Simulation summary

Within HISS, KNa2NiO2 (I4/mmm) is found to have a volume of 16.2 Å³ per atom.
Within r²SCAN+SOC, In substituting for Sn in Cu2Sn (P4/nmm) (1 in 8) is found to have a density of states within about 0.4 eV of the Fermi level of 0.306 states/eV per atom.
The (110) surface of TaCo5Al4 (P4/mmm) (7.9 Å film) was studied in GGA-PBEsol, where its work function equals 4.73 eV.
Within HSEsol, ordered Cd0.8Hg0.2Se(11-20) surface (R3m) (thickness t = 4.3 Å) is found to have a computed smallest direct gap of 2.494 eV.
Within MS1, a Pt dopant on a Ni site (Pt_Ni) in D011 NiAl3 (substituted fraction x = 1/8) is found to have a density of states within about 0.4 eV of the Fermi level of 0.279 states/eV per atom.
Within M05-2X, a Sn dopant on a Sb site (Sn_Sb) in Sr2SbBr (R-3m) (substituted fraction x = 1/7) (remark: doubtful) is found to have a computed widest gap near the Fermi level of 2.707 eV and a computed gap between filled and empty levels of 2.707 eV.
Within MACE-MPA-0 (machine-learned potential), ErScP2O8 (I-4m2) is found to have a shear modulus (Hill average) of 65.97 GPa, a Young's modulus (Hill average) of 171.0 GPa, a highest zone-centre vibration of the computed cell of 1046 cm⁻¹, a Poisson's ratio (Hill average) of 0.296, a longitudinal speed of sound in a polycrystal of 6.863 km/s and a transverse speed of sound in a polycrystal of 3.692 km/s.
Within GGA-PBEsol, ordered Al0.5Ga1.5Se2Te0.5S0.5 (Pm) is found to have an electron effective mass of 0.35 electron masses.
Within mBEEF, a nanosheet of SbSeCl is found to have an electron affinity of 4.95 eV.
Within r²SCAN, a neutral vacant Sc site (Va_Sc) (next to 3 As and 3 Te) in Sc6GeAs2Te3 (P-1) (36-atom supercell, referenced to the pure elements) is found to have a formation energy of 2.25 eV.
Within r²SCAN, Cs4H3Br (Pmmm) is found to have a volume of 38.3 Å³ per atom.
Within GGA-PBEsol, a neutral native Al interstitial (Al_i) in ZrIn2Al (I4/mmm) (simulation box of 36 atoms) is found to have a density of states within about 0.4 eV of the Fermi level of 0.281 states/eV per atom.
Within HSE, YbAu2(110) surface (I4/mmm) (thickness t = 5.2 Å) is found to have a computed band gap of 0.00 eV.
Within GGA-PBEsol, a neutral vacant Ca site (Va_Ca) in Sr2CaMoN4 (Pmn21) (simulation box of 32 atoms) is found to have a computed widest gap near the Fermi level of 2.417 eV and a computed gap between filled and empty levels of 0.000 eV.
Ca2Pt2GaSn3(010) surface (Cm) (thickness t = 10.9 Å) was studied in optPBE-vdW, where its work function equals 4.04 eV.
Sr3Ga4 (Immm) was studied in MACE-MPA-0 (machine-learned potential), where its volume equals 29.3 Å³ per atom.
An Al dopant on a Fe site (Al_Fe) in FeCo7 (Fm-3m) (substituted fraction x = 1/4) was studied in r²SCAN, where its lattice constant a equals 7.055 Å, its mean distance from the doped site to its 12 nearest neighbours equals 2.516 Å and its change in volume per atom equals 0.320 %.
TaMoSi2C4(11-20) surface (P3m1) (thickness t = 4.7 Å) was studied in GGA-PBEsol, where its computed band gap equals 0.00 eV.
Nb24Te7Br (Cmmm) (far pair) was studied in HSE12s, where its density of states within about 0.4 eV of the Fermi level equals 0.479 states/eV per atom.
Within r²SCAN, ordered Hg0.75Zn0.25Te(100) surface (I-42m) (thickness t = 9.6 Å) is found to have an electron affinity of 4.08 eV.
Within r²SCAN+rVV10, an As dopant on a Sn site (As_Sn) in AuAgSn4 (C2/m) (substituted fraction x = 1/16) is found to have a substitution energy of 0.25 eV.
CaIn2Te2S2 (C2) was studied in GGA-PBEsol, where its formation energy equals -0.75 eV per atom.
MgTiO3(100) surface (P-1) (thickness t = 10.0 Å) was studied in r²SCAN, where its ionization energy equals 5.83 eV.
A Sn dopant on an Al site (Sn_Al) (site 1 of 3) in La2PdCu3Al4 (P-4m2) (substituted fraction x = 1/16) was studied in HSE (remark: doubtful: it includes the strain energy of another functional's geometry), where its substitution energy equals -0.31 eV.